Simulation summary

Q: What does DFT (PBE) give for CdZn2Te3 (P3m1) (+2% strain applied along the [1-100] axis)?
A: The lattice constant a is 4.526 Å, the lattice constant c is 10.96 Å, the density is 5.423 g/cm³, the mean distance to the nearest neighbour is 2.705 Å, the shortest distance from Cd to its first shell of neighbours is 2.816 Å and the longest distance from Cd to its first shell of neighbours is 2.849 Å.